| formula | symmetry | functional | cell volume per atom [A^3/atom] |
|---|---|---|---|
| K3GaH2F4 | C2/m | HSE | 16.3 |